DFT results

C7H7IN2S (P-1), at 2 GPa by r²SCAN+D3(BJ) → cell volume per atom 10.9 Å3/atom
C1 Co1 Mg1 Ru2 (P4/mmm) by r²SCAN → cell volume per atom 12.2 Å3/atom
Al3 Cu1 Ni1 Pt1 Zr3 (P-6) by EAM (force field) → cell volume per atom 17.2 Å3/atom
Cl2 O2 Se1 (Fdd2) by r²SCAN+D3(BJ) → cell volume per atom 22.4 Å3/atom
H2 Mg3 Pb1 (Cmcm) by r²SCAN → cell volume per atom 16.0 Å3/atom
Ag1 Al1 Ni1 Ti1 (F-43m) by HSE12s → cell volume per atom 14.4 Å3/atom
Si5Ge4Sn (Imm2), at 4 GPa by GFN1-xTB (tight binding) → cell volume per atom 22.7 Å3/atom
Bi1 Ca1 Co1 La2 (Imma), biaxially strained by +0.5% in the (001) plane by SevenNet-l3i5 (machine-learned potential) → cell volume per atom 31.4 Å3/atom